crystal & system & theory & remark & log10 kf(200 °C) in s⁻¹ & log10 kf(300 °C) in s⁻¹ & log10 kf(400 °C) in s⁻¹ & common logarithm of the reaction probability per surface collision from the gas phase at 300 °C, layer blocking not included \\
\hline
Al(CH3)3* → Al(CH3)2* + CH3* elementary step on molybdenum (110) with 2.3 acac ligands per square nanometre & 1.75 nm² cell, acac: acetylacetonate & harmonic transition-state theory on r2SCAN+rVV10//rev-vdW-DF2 & the same calculation in rev-vdW-DF2 missed its lab check on clean surfaces' barriers; the layer has a lower arrangement that the search missed; may be too fast, as any rise to the separated fragments isn't counted & 11.2 & 11.6 & 11.9 & 0.0 \\
dissociation of adsorbed IrCl(CO)3 into adsorbed Ir(CO)3 and Cl on Cl-precovered Ir(111) (6.8 Cl atoms per nm²) & periodic surface cell of 1.03 square nanometres & harmonic transition-state theory on optB88-vdW//rev-vdW-DF2 & the same calculation in rev-vdW-DF2 missed its lab check on clean surfaces' barriers; the barrier may be too high, as the path starts above the reactants' lowest state; the saddle has no imaginary mode on a rigid slab; may be too fast, as any rise to the separated fragments isn't counted & 6.1 & 7.3 & 8.1 & 0.0 \\